Calculated properties

compound & space group & method & remark & result \\
\hline
FeNi3 & C2/m & DFT (r2SCAN) & - & plasma energy 6.58 eV; √⟨v_F²⟩ 4.31 ×10⁵ m/s; bulk resistivity × electron mean free path 6.71 ×10⁻¹⁶ Ω m²; minimum unscreened plasma frequency 6.02 eV; maximum Drude plasma frequency 7.32 eV; resistivity–mean free path product along the best axis 4.69 ×10⁻¹⁶ Ω m² \\
InMn$_{2}$Ti$_{3}$ & #123 & DFT (r2SCAN) & - & mean Bader effective charge Q$_{B}$ of Ti 1.11 e; mean Bader effective charge Q$_{B}$ of Mn -1.28 e; mean Bader effective charge Q$_{B}$ of In -0.79 e \\
Sn$_{2}$ZnNi$_{9}$ & #123 & DFT (r2SCAN) & - & stiffness coefficient c$_{11}$ 263 GPa; stiffness coefficient c$_{12}$ 148 GPa; stiffness coefficient c$_{13}$ 153 GPa; stiffness coefficient c$_{33}$ 252 GPa; stiffness coefficient c$_{44}$ 115 GPa; stiffness coefficient c$_{66}$ 110 GPa \\
V$_{2}$Sr$_{3}$O$_{6}$ & #2 & r2SCAN+U & - & stiffness coefficient c$_{11}$ 174 GPa; stiffness coefficient c$_{12}$ 110 GPa; stiffness coefficient c$_{13}$ 82.2 GPa; stiffness coefficient c$_{22}$ 156 GPa; stiffness coefficient c$_{23}$ 104 GPa; stiffness coefficient c$_{33}$ 175 GPa \\
Y$_{2}$CaSrTe$_{4}$ & #10 & hybrid DFT (HSE06) & - & theoretical E$_{gap}$ with SO coupling 0.00 eV \\
Y3Mg3PdCuAl & P-6 & DFT (r2SCAN) & - & principal EFG component V$_{zz}$ at the Pd site 10.5 ×10²¹ V/m²; EFG asymmetry (Pd) 0.00; absolute value of the nuclear quadrupole coupling constant of palladium 167 MHz; highest pure quadrupole resonance frequency of palladium 50.1 MHz; principal EFG component V$_{zz}$ at the Cu site 1.53 ×10²¹ V/m²; EFG asymmetry (Cu) 0.00 \\
Mn$_{2}$O$_{4}$B & #14 & r2SCAN+U & - & energy separation to the next valence band of the same spin 0.00 eV \\
CdSrB$_{2}$O$_{5}$ & #15 & DFT (r2SCAN) & - & shear modulus 37.0 GPa; Young's modulus of elasticity 98.0 GPa; Poisson's ratio (μ) 0.33; mass density 4.68 g/cc; modulus of hydrostatic compression 92.8 GPa; A^U 0.53 \\
HfCu$_{2}$BaSe$_{4}$ & #23 & r2SCAN+rVV10 & - & energy separation between the two highest valence bands 1.18 eV \\
In$_{2}$NiY$_{6}$ & #189 & DFT (r2SCAN) & - & yttrium 4d density of states at the Fermi energy per eV per yttrium atom 0.78; nickel 3d density of states at the Fermi energy per eV per nickel atom 0.26; indium 5s density of states at the Fermi energy per eV per indium atom 0.019; indium 5p density of states at the Fermi energy per eV per indium atom 0.39 \\
SnCuYTe$_{2}$Se & #63 & r2SCAN+rVV10 & - & b-axis hole mass m$_{h}$,b 0.60 mₑ; hole eff. mass (a direction) 0.80 mₑ; hole eff. mass (c direction) 0.87 mₑ \\
Li2ScInCl6 & R-3 & r2SCAN+rVV10 & - & mean Bader effective charge Q$_{B}$ of Li 0.91 e; mean Bader effective charge Q$_{B}$ of Sc 2.02 e; mean Bader effective charge Q$_{B}$ of In 0.85 e; mean Bader effective charge Q$_{B}$ of Cl -0.78 e \\
BiCuNpO6 & P-31c & DFT (r2SCAN) & - & energy separation to the next valence band of the same spin 0.07 eV \\
ordered YSb$_{0.75}$P$_{0.25}$ & #65 & r2SCAN+rVV10 & - & nearest-neighbour bond length d(Y–P) 2.92 Å; nearest-neighbour bond length d(Y–Sb) 3.03 Å \\
In$_{5}$IrZr & #123 & DFT (r2SCAN) & - & absorptive part of the interband relative permittivity at 0.5 eV 28; absorptive part of the interband relative permittivity at 0.75 eV 23; absorptive part of the interband relative permittivity at 1 eV 28; absorptive part of the interband relative permittivity at 1.25 eV 24; absorptive part of the interband relative permittivity at 1.5 eV 19; absorptive part of the interband relative permittivity at 2 eV 21 \\
Zr$_{2}$Hf$_{3}$Sc & #189 & DFT (r2SCAN) & - & real part of the dielectric function at 633 nm -0.09; imaginary part of the dielectric constant at a wavelength of 633 nm 25 \\
AgCu$_{4}$Mg$_{5}$ & #123 & DFT (r2SCAN) & metallic, and in good metals electrons carry most of the heat & B/G 1.94; longitudinal wave velocity 5.00 km/s; shear wave velocity 2.77 km/s; average sound speed v$_{avg}$ 3.08 km/s; Debye temperature 366 K; κ$_{L}$,min 0.93 W/(m K) \\
Co2In2O7 & I41/amd & r2SCAN+U & - & effective mass of electrons 0.97 mₑ \\
ZnNi$_{6}$La$_{2}$Ge & #12 & DFT (r2SCAN) & - & Fermi-level density of states 0.62 per eV per atom \\
Zn$_{5}$Au$_{4}$ & #139 & DFT (r2SCAN) & - & C$_{abs}$/V of a small sphere in water (400–700 nm) 13 μm²/μm³; C$_{abs}$/V of a small sphere in water (700–1350 nm) 2.0 μm²/μm³ \\
monoclinic BaInF6 & P2/c & DFT (r2SCAN) & - & energy above the convex hull 91 meV per atom; E$_{coh}$ 4.15 eV per atom; mass density 4.95 g/cc \\
copper indium disulfide & #156 & DFT (r2SCAN) & - & C$_{abs}$/V of a small sphere in water (400–700 nm) 7.5 μm²/μm³; C$_{abs}$/V of a small sphere in water (700–1350 nm) 1.9 μm²/μm³ \\
CdPuPN & #166 & DFT (r2SCAN) & - & theoretical E$_{gap}$ with SO coupling 0.00 eV \\
C12H22N4 & P-1 & r2SCAN+rVV10 shifted to the HSE06 gap & - & refractive index extrapolated to infinite wavelength 1.70; high-frequency dielectric constant ε$_{∞}$ 2.90; refractive index at 589 nm 1.74; birefringence in the long-wavelength limit 0.251; birefringence at a wavelength of 589 nm 0.302; Abbe no. 26 \\
ZnIr$_{6}$Sc$_{5}$ & #71 & DFT (r2SCAN) & - & volume 16.0 Å³/atom \\
CsGaCl3 & P-1 & r2SCAN with spin–orbit coupling & - & valence-band spin splitting 0.00 meV; valence-band spin-splitting strength α$_{v}$ 0.00 eV Å; conduction-band spin splitting 0.00 meV; spin-splitting coefficient α$_{CB}$ 0.00 eV Å \\
MoTi$_{3}$N$_{4}$ & #221 & DFT (r2SCAN) & - & mean Bader basin volume V$_{Bader}$ of Ti 7.7 Å^3; mean Bader basin volume V$_{Bader}$ of Mo 10.9 Å^3; mean Bader basin volume V$_{Bader}$ of N 10.7 Å^3 \\
Cu$_{4}$Pd$_{5}$Cr & #123 & DFT (r2SCAN) & - & stiffness coefficient c$_{11}$ 187 GPa; stiffness coefficient c$_{12}$ 151 GPa; stiffness coefficient c$_{13}$ 161 GPa; stiffness coefficient c$_{33}$ 182 GPa; stiffness coefficient c$_{44}$ 108 GPa; stiffness coefficient c$_{66}$ 98.2 GPa \\
PuIn$_{2}$MnO$_{8}$ & #65 & DFT (r2SCAN) & - & net magnetization 0.42 μB/atom \\
In$_{3}$Cs & #119 & r2SCAN shifted to the HSE06 gap & - & n(E ⊥ c) at 589 nm 3.46; refractive index n$_{c}$ at 589 nm 4.36 \\
Al$_{4}$AgPd$_{3}$Y$_{2}$ & #115 & DFT (r2SCAN) & - & absorptive part of the interband relative permittivity at 3 eV 4.9; absorptive part of the interband relative permittivity at 5 eV 7.1 \\
Rb2Hg7 & P-3m1 & DFT (r2SCAN) & - & bulk modulus 17 GPa \\